rhombohedral lithium calcium lead chloride (Li2CaPbCl6) (No. 146), ε_[0001] = -3%, uniaxial | HSE06 | mean lateral strain ε_lat 0.527 %
rhombohedral vanadium cobalt nickel silicide (VCoNiSi3) (No. 160), ε_[1-100] = +2.25%, uniaxial | PBEsol | refractive index at 193 nm 1.661 | extinction coefficient k at 193 nm 2.680